According to DFT-PBEsol, Ag4Tl4S6TeSe in P1 has an enthalpy of mixing ΔH_mix from the C2 end members Ag₂Tl₂S₃Se and Ag₂Tl₂S₃Te of 1.327 meV atom⁻¹.